Calculated properties

## SiO2 (space group I41/amd)
SevenNet-0 (machine-learned potential) results
total energy with respect to the P41212 structure: 265.2 meV/atom